one Nb adatom on free-standing monolayer 1H-MoS$_2$ with three vacant S columns around one ring, at the relaxed adatom position by r2SCAN+rVV10 (remark: this method missed its lab check) → out-of-plane distance from the centre plane of the sheet 1.55 Å
one In adatom on freestanding perfect 1H-WSe$_2$ monolayer with the in-plane lattice expanded by 6% biaxially, at the relaxed adatom position by r2SCAN+rVV10 (remark: this method missed its lab check) → out-of-plane distance from the centre plane of the sheet 3.73 Å
Mg (single atom) / free-standing pristine 1L InSe, at its energetically most favourable site by r2SCAN+rVV10 (remark: a lower state that displaces an atom of the sheet isn't counted) → out-of-plane distance from the centre plane of the sheet 3.75 Å
single Cd atom on Se-deficient freestanding monolayer 1T-PtSe$_2$, with a closest pair of Se atoms removed from the top and bottom surfaces, at the relaxed adatom position by r2SCAN+rVV10 (remark: this method missed its lab check) → out-of-plane distance from the centre plane of the sheet 1.45 Å
one Ca adatom on free-standing monolayer h-BN with a four-atom hole (one N and its three neighbours) whose 6 rim atoms each carry one H, at the saddle point for penetration through the sheet by r2SCAN+rVV10 → out-of-plane distance from the centre plane of the sheet 0.01 Å, atoms-in-molecules (AIM) charge on Ca 0.64 e, m$_{Hirshfeld}$(Ca) 0.04 μ_B, total magnetization 0.0 μ_B, nearest-neighbour Ca–H distance 2.29 Å, nearest-neighbour Ca–N distance 2.43 Å
atomic silicon (one atom) on free-standing pristine ML 1H-WS$_2$, at a site where it displaces an atom of the sheet by r2SCAN+rVV10 (remark: bonds of the sheet break open) → out-of-plane distance from the sheet's midplane 1.77 Å, distance to the defect center projected onto the sheet plane 1.83 Å, nearest-neighbor distance from guest Si to sheet S 1.97 Å, nearest-neighbor distance from guest Si to sheet W 2.56 Å
atomic carbon (one atom) on free-standing pristine ML 1H-MoS$_2$, in its deepest site by r2SCAN+rVV10 (remark: a lower state that displaces an atom of the sheet isn't counted) → out-of-plane distance from the sheet's midplane 0.00 Å, partial charge on C (Bader) -0.61 e, C magnetic moment integrated in the PAW sphere 0.00 μ_B, nearest-neighbor distance from guest C to sheet Mo 2.03 Å, maximum atomic displacement in the sheet 0.20 Å, total spin moment M$_s$ 0.00 μ_B
single Sr atom on Se-deficient freestanding monolayer 1T-HfSe$_2$, with a closest pair of Se atoms removed from the top and bottom surfaces, at the relaxed adatom position by r2SCAN+rVV10 (remark: this method missed its lab check) → out-of-plane distance from the centre plane of the sheet 2.86 Å
one Br atom on free-standing graphene with a four-atom hole (one C and its three neighbours), where it lands by r2SCAN+rVV10 → out-of-plane distance from the sheet's midplane 2.24 Å, partial charge on Br (Bader) -0.16 e, Br magnetic moment integrated in the PAW sphere 0.00 μ_B, nearest-neighbor distance from guest Br to sheet C 2.07 Å, maximum atomic displacement in the sheet 0.31 Å, total spin moment M$_s$ 0.00 μ_B
one Re adatom on free-standing monolayer 1H-MoS$_2$ with three vacant S columns around one ring, at the relaxed adatom position by r2SCAN+rVV10 (remark: this method missed its lab check) → out-of-plane distance from the centre plane of the sheet 1.28 Å
one Cl guest atom on free-standing monolayer 1H-WSe$_2$ with a top-and-bottom pair of V_Se (closest possible), at the transition state for permeation by r2SCAN+rVV10 (remark: bonds of the sheet break open) → out-of-plane distance from the sheet's midplane 0.49 Å, partial charge on Cl (Bader) -0.68 e, Cl magnetic moment integrated in the PAW sphere 0.05 μ_B, nearest-neighbor distance from guest Cl to sheet W 2.28 Å, maximum atomic displacement in the sheet 1.02 Å, distortion energy of the sheet 4.08 eV
one Ta adatom on freestanding perfect 1H-WSe$_2$ monolayer with the in-plane lattice expanded by 4% biaxially, at the saddle point for penetration through the sheet by r2SCAN+rVV10 → out-of-plane distance from the centre plane of the sheet 3.52 Å, atoms-in-molecules (AIM) charge on Ta 0.73 e, nearest-neighbour Ta–Se distance 2.61 Å, E$_{def}$ of the sheet 0.08 eV